Simulation summary

Sc2O2S (space group P6_3/mmc) by HSE06 → calculated minimum direct energy gap 3.76 eV, D_calc 3.80 g/cm3, energy relative to the most stable decomposition products -24 meV/atom
Th2CBr3 (space group C2/m) by HSE06 → calculated minimum direct energy gap 0.84 eV, calculated Eg (with SOC) 0.28 eV